Calculated properties

Formula	Space group	Functional	Result
orthorhombic Pd8Ga2Al	Immm, #71	r²SCAN	imaginary part of the interband dielectric function at 3 eV 10; imaginary part of the interband dielectric function at 5 eV 5.0
monoclinic NaTl2SbCl6	P21/c, #14	r2SCAN+rVV10	n(Cl 3p) per atom summed over filled states 5.5; mean energy of the filled chlorine 3p states measured from the valence band edge -2.22 eV